According to PBEsol, a (101) slab of CaHf4Zn5 intermetallic (P4/mmm) (13.0-Å-thick slab) has a density of states within about 0.2 eV of the Fermi level of 0.818 states/eV per atom.

At the v2-sregTM level, a (11-20) slab of Ge1 Hf4 N2 P1 (P-6m2) (4.9-Å-thick slab) shows a density of states within about 0.2 eV of the Fermi level of 0.379 states/eV per atom.

At the r2SCAN+SOC level, titanium tantalum zinc carbide (TiTaZnC) (R3m) shows a density of states within about 0.2 eV of the Fermi level of 0.575 states/eV per atom and a mean Fermi velocity of 3.356 10⁵ m/s.

According to LDA, a sheet of S2 Se3 Te1 Zr3 (Cm) (layer count 2) has a density of states within about 0.2 eV of the Fermi level of 0.137 states/eV per atom.